Computed values

monoclinic KAgZn3S2O2 [Cm, No. 8] was studied in PBEsol, where its electron effective mass m* equals 0.19 m₀.

tetragonal BSi2As [I-42d, No. 122] (-1.5% biaxial strain in the (001) plane) was studied in PBE0, where its calculated direct band gap equals 1.274 eV.

Ag (-0.75% biaxial strain in the (110) plane) was studied in PBEsol, where its near-Fermi-level density of states (DOS, window half-width ≈ 0.2 eV) equals 0.261 states/eV per atom, its average Fermi velocity equals 14.22 10⁵ m/s, its Drude plasma energy ħω_p averaged over directions equals 9.226 eV, its bulk resistivity × MFP, directional mean equals 8.337 10⁻¹⁶ Ω m², its strain energy per atom equals 0.894 meV per atom and its mean biaxial stress (tension positive) equals -1.365 GPa. In experiments on unstrained Ag (Fm-3m), the plasma energy is 9 eV.

Lu6In3PN2 [C2/m] was studied in HSE12s, where its near-Fermi-level density of states (DOS, window half-width ≈ 0.4 eV) equals 0.324 states/eV per atom.

rhombohedral Mg2SnSiO6 [R3, No. 146] was studied in LDA, where its K0 equals 181 GPa.

Within r²SCAN, rhombohedral CaPtCu2 [R3m, No. 160] is found to have a formation energy of -0.39 eV per atom.

rhombohedral Mg4ZnO5 [R-3m, No. 166] (at 12 GPa) was studied in PBEsol, where its calculated bandgap equals 3.83 eV.

Within SCAN+rVV10, CsYTe2 [P-3m1] is found to have an electron effective mass m* of 0.48 m₀.

tetragonal Ba3Tl2O5Se [P4/mmm, No. 123] was studied in PBEsol, where its formation energy equals -1.69 eV per atom.

CuC2N3 [Cmcm] (+2% biaxial strain in the (010) plane, other dimensions held) was studied in r²SCAN+D3(BJ), where its strain energy per atom equals 1.981 meV per atom and its mean biaxial stress (tension positive) equals 1.236 GPa.

Within HSE06, monoclinic Cs2Te5 [C2/m, No. 12] is found to have a calculated bandgap of 1.15 eV.

Within PET-OMAD-S (machine-learned potential), rhombohedral LiBeP [R-3m, No. 166] is found to have a C44 of 49.58 GPa, a Poisson's ratio (Hill) of 0.176, a longitudinal acoustic velocity (polycrystalline average) of 8.470 km/s, a vt (polycrystal) of 5.309 km/s and a ΘD (elastic) of 737.9 K.